Li4SiGeTe6 (space group Pmm2), 1 + 1 superlattice
functional: HISS
calculated band gap: 1.0 eV

Ca2ZrSiO6 (space group P4/mmm), 1 + 1 superlattice
functional: HSE06
calculated band gap: 5.2 eV

Ti2ON (space group P-62m), 1 + 1 superlattice
functional: rSCAN
calculated band gap: 0.0 eV

TiVB₂ (space group C2/m), 2/2 superlattice
functional: r2SCAN
calculated band gap: 0.0 eV

BiSbTe₂Se₂ (space group C2/m), 2/2 superlattice
functional: r2SCAN
calculated band gap: 0.9 eV

Pb₂Sn₄S₄TeSe (space group Cm), 1/1 superlattice
functional: PBEsol
calculated band gap: 0.4 eV

CaCo2SiGe (space group I4mm)
functional: HSE06
calculated band gap: 0.0 eV

Ni₃Pd₃Cd₂ (space group P3̄m1), 2/2 superlattice
functional: HSE06
calculated band gap: 0.0 eV